First-principles data

Calculations on FePtNi6 in Fm-3m with r²SCAN yield a near-Fermi-level density of states (DOS, window half-width ≈ 0.4 eV) of 0.811 states/eV per atom, a DOS spin polarization near EF of -61.94 % and a maximum local spin moment of 3.252 Bohr magnetons.